Computed values

B19 PtMo / PBEsol+DMFT / largest persistent d-electron local moment in the paramagnet 0.107 μ_B / maximum equal-time d-shell moment 1.751 μ_B / mass enhancement m*/m 1.084
monoclinic manganese metavanadate / PBEsol+DMFT / largest persistent d-electron local moment in the paramagnet 4.739 μ_B / maximum equal-time d-shell moment 4.768 μ_B